DFT results

| formula | symmetry | functional | result |
|---|---|---|---|
| ordered Mg0.5Zn0.5Pt | I4/mmm | r²SCAN | states at the Fermi level 0.22 per eV per atom |
| C5H6ClN3O2 | P-1 | r2SCAN+rVV10 shifted to the HSE06 gap | refractive index at 589 nm (nearly perpendicular to the bc plane) 1.53; refractive index at 589 nm (at 46° from b) 1.96; refractive index at 589 nm (at 23° from c) 2.15 |
| GaZn2O2N | Cmc21 | r²SCAN | field gradient Vzz (Zn) -5.23 ×10²¹ V/m²; field gradient's asymmetry (Zn) 0.25; quadrupole coupling size (Zn) 15.4 MHz; highest NQR line (Zn) 4.57 MHz; field gradient Vzz (Ga) -8.00 ×10²¹ V/m²; field gradient's asymmetry (Ga) 0.64 |
| C10H13ClN4O3 | P-1 | r2SCAN+rVV10 | electrons per atom (filled shells, N 2p) 3.4; band centre from the valence band top (filled shells, N 2p) -5.37 eV; electrons per atom (filled shells, Cl 3p) 5.2; band centre from the valence band top (filled shells, Cl 3p) -2.81 eV |
| Mg5ZnIn4 | P4/mmm | r²SCAN | reflectance (450 nm) 81 %; reflectance (550 nm) 86 %; reflectance (633 nm) 81 %; reflectance (650 nm) 80 % |
| SrAgBiSe3 | P21/m | r2SCAN+rVV10 | bulk modulus 46 GPa |
| TiLaO3Br | C2/m | r²SCAN | volume 17.6 Å³ per atom |
| C14H12IN3O6 | P-1 | r2SCAN+rVV10 | nearest neighbours (H–N) 1.01 Å; nearest neighbours (H–O) 1.02 Å; nearest neighbours (C–H) 1.08 Å; nearest neighbours (O–N) 1.22 Å; nearest neighbours (C–O) 1.23 Å; nearest neighbours (C–N) 1.36 Å |
| Sc3AgC | Pm-3m | r²SCAN | nearest neighbours (Sc–C) 2.26 Å; nearest neighbours (Sc–Ag) 3.19 Å |
| PdNi2Mg8 | C2/m | r²SCAN | quadrupole coupling size (Pd) 31.0 MHz; highest NQR line (Pd) 8.43 MHz |
| CsCuScBr6 | P1 | r2SCAN+rVV10 | nearest neighbours (Cu–Br) 2.43 Å; nearest neighbours (Sc–Br) 2.53 Å; nearest neighbours (Cs–Br) 3.61 Å |
| InLa3Te2 | Immm | r2SCAN+rVV10 | elastic constant (C44) 17.3 GPa; elastic constant (C55) 60.5 GPa; elastic constant (C66) 14.9 GPa |
| MoFr2Cl6 | Fm-3m | r2SCAN+U+rVV10 | nearest neighbours (Mo–Cl) 2.40 Å; nearest neighbours (Fr–Cl) 3.66 Å |
| ZnRu5Sc2Si2 | P4/mbm | r²SCAN | states at the Fermi level 0.57 per eV per atom |
| Be3AuIr2 | P4/mmm | r²SCAN | states at Fermi level with spin-orbit coupling 0.19 per eV per atom |
| monostrontium ruthenate | Cmcm | r2SCAN shifted to the HSE06 gap | refractive index at long wavelengths 2.61; electronic permittivity 6.83; refractive index at 589 nm 2.92; birefringence at long wavelengths 0.612; birefringence at 589 nm 1.108; onset of direct absorption at 1 per μm 1.96 eV |